First-principles data

| compound | case | method | remark | change in the electron barrier on polarization switching (pointing away from the electrode minus toward it) [eV] |
|---|---|---|---|---|
| a shorted capacitor of polar (Pca21) Hf0.5Zr0.5O2 (111) between Ru(0001) electrodes | 6 cation planes thick, ordered alloy, hcp Ru strained to fit the film, abrupt single-domain model, polarization counted from cubic fluorite, with Ta in place of the metal of the electrode's first plane at its top interface, at the bottom electrode | PBEsol with a finer k-mesh on r²SCAN+rVV10 geometries | the same calculation in r2SCAN+rVV10 missed its lab check; an electrode reconstructed; includes any change in the interface's bonding | -0.25 |
| short-circuited Rh(111)/HfO2(001)/Rh(111) capacitor with a polar Pca2_1 film | single-domain slab with 8 cation planes, fcc rhodium strained to fit it, atomically abrupt interfaces, polarization measured from the cubic fluorite structure | TASK on r²SCAN+rVV10 geometries | the same calculation in r2SCAN+rVV10 missed its lab check; the electrode is strained by up to 5.8%; includes any change in the interface's bonding | -0.77 |
| short-circuited Mo(110)/HfO2(001)/Mo(110) capacitor with a polar Pca2_1 film | 8 cation planes thick, bcc Mo strained to fit the film, abrupt single-domain model, polarization counted from cubic fluorite, with 1 O added for each outermost cation at its top interface, at the top electrode | TASK on r²SCAN+rVV10 geometries | the same calculation in r2SCAN+rVV10 missed its lab check; includes any change in the interface's bonding | 0.52 |
| shorted capacitor of wurtzite Al0.67Sc0.33N (0001) on Pt(111) and under Nb-ended NbN(111) | 8 cation planes thick, ordered alloy with zigzag chains of the rarer cation, fcc Pt and rock-salt NbN strained to fit the film, abrupt single-domain model, at the bottom electrode | RPBE on r²SCAN+rVV10 geometries | the same calculation in r2SCAN+rVV10 missed its lab check; the top electrode is strained by up to 5.0%; a band edge is near the Fermi level in r2SCAN+rVV10, so carriers may spill into the film; includes any change in the interface's bonding | -0.62 |